DFT results

DFT (PBE) gives GeScY (space group P4/nmm, No. 129) a volume per atom of 23.3 A^3/atom. HSE06 hybrid DFT predicts that CaFe11O16 (space group P-4m2, No. 115) has a volume per atom of 11.0 A^3/atom.